Calculated properties

Calculations on rhombohedral Mg2 Pd3 Sn2 [R3m, #160] with GGA-PBEsol (remark: without LO-TO splitting) yield a maximum zone-center phonon frequency (no LO-TO splitting) of 268 1/cm. Calculations on tetragonal Cd1 Sn3 Te4 [P4/mmm, #123] with GGA-PBEsol (remark: without LO-TO splitting) yield a maximum zone-center phonon frequency (no LO-TO splitting) of 113 1/cm. Calculations on tetragonal Rh1 Ti3 Zn2 [P4mm, #99] with SevenNet-0 (machine-learned potential) (remark: without LO-TO splitting) yield a maximum zone-center phonon frequency (no LO-TO splitting) of 255 1/cm. Calculations on tetragonal La2 Pd2 Te1 [P4/mbm, #127] with GGA-PBEsol (remark: without LO-TO splitting) yield a maximum zone-center phonon frequency (no LO-TO splitting) of 167 1/cm. With SevenNet-0 (machine-learned potential), we obtain for tetragonal Fe1 Ru2 V5 [I4/mmm, #139] (remark: without LO-TO splitting) a maximum zone-center phonon frequency (no LO-TO splitting) of 286 1/cm. Calculations on monoclinic Sc6 Si1 Te5 [C2/m, #12] with GGA-PBEsol (remark: without LO-TO splitting) yield a maximum zone-center phonon frequency (no LO-TO splitting) of 369 1/cm. Calculations on Ba7Sr4Ca [P-3m1] with GGA-PBEsol (remark: without LO-TO splitting) yield a maximum zone-center phonon frequency (no LO-TO splitting) of 107 1/cm. With GGA-PBEsol, we obtain for tetragonal Mn1 Rh2 Ti1 [P4/mmm, #123] (remark: without LO-TO splitting) a maximum zone-center phonon frequency (no LO-TO splitting) of 295 1/cm. Calculations on trigonal Al1 La3 Pd6 Zn2 [P-3m1, #164] with GGA-PBEsol (remark: without LO-TO splitting) yield a maximum zone-center phonon frequency (no LO-TO splitting) of 355 1/cm. With PET-OMat-S (machine-learned potential), we obtain for HfTiSi [P-62m] (remark: without LO-TO splitting) a maximum zone-center phonon frequency (no LO-TO splitting) of 433 1/cm. Calculations on monoclinic Ag2 Ba1 S2 Si1 Te2 [C2, #5] with PET-OMat-S (machine-learned potential) (remark: without LO-TO splitting) yield a maximum zone-center phonon frequency (no LO-TO splitting) of 504 1/cm. Calculations on monoclinic C2 Mo2 Nb1 W1 [P2$_{1}$, #4] with GGA-PBEsol (remark: without LO-TO splitting) yield a maximum zone-center phonon frequency (no LO-TO splitting) of 735 1/cm. Calculations on tetragonal Ga2 Pt2 Zn1 [P4/mbm, #127] with PET-OMat-S (machine-learned potential) (remark: without LO-TO splitting) yield a maximum zone-center phonon frequency (no LO-TO splitting) of 220 1/cm. With MACE-MPA-0 (machine-learned potential), we obtain for tetragonal In1 O4 P1 [I-4, #82] (remark: without LO-TO splitting) a maximum zone-center phonon frequency (no LO-TO splitting) of 970 1/cm. With GGA-PBEsol, we obtain for monoclinic Fe3 Ni1 Pt2 [C2/m, #12] (remark: without LO-TO splitting) a maximum zone-center phonon frequency (no LO-TO splitting) of 284 1/cm. Calculations on Ca2Ru3O8 [C2/m] with GGA-PBEsol (remark: doubtful; without LO-TO splitting) yield a maximum zone-center phonon frequency (no LO-TO splitting) of 714 1/cm. Calculations on trigonal Al5 N6 Sc1 [P31m, #157] with MACE-MPA-0 (machine-learned potential) (remark: without LO-TO splitting) yield a maximum zone-center phonon frequency (no LO-TO splitting) of 746 1/cm. Calculations on Ta5Ru [Cmmm] with PET-MAD-S 1.6 (machine-learned potential) (remark: without LO-TO splitting) yield a maximum zone-center phonon frequency (no LO-TO splitting) of 185 1/cm. Calculations on monoclinic Au1 Cu1 Rb2 Te2 [C2/m, #12] with GGA-PBEsol (remark: without LO-TO splitting) yield a maximum zone-center phonon frequency (no LO-TO splitting) of 273 1/cm. With GGA-PBEsol, we obtain for tetragonal Fe2 Rh1 Zr3 [P4/mmm, #123] (remark: without LO-TO splitting) a maximum zone-center phonon frequency (no LO-TO splitting) of 239 1/cm. With GGA-PBEsol, we obtain for tetragonal Ga1 Nb1 Zn1 [P4/nmm, #129] (remark: without LO-TO splitting) a maximum zone-center phonon frequency (no LO-TO splitting) of 257 1/cm. Calculations on trigonal Co1 F6 Mg1 Sn1 [P312, #149] with GGA-PBEsol (remark: without LO-TO splitting) yield a maximum zone-center phonon frequency (no LO-TO splitting) of 430 1/cm. Calculations on CuGePS [R3m] with GGA-PBEsol (remark: without LO-TO splitting) yield a maximum zone-center phonon frequency (no LO-TO splitting) of 397 1/cm. Calculations on tetragonal C5 Hf1 Ti4 [I4/m, #87] with GGA-PBEsol (remark: without LO-TO splitting) yield a maximum zone-center phonon frequency (no LO-TO splitting) of 695 1/cm.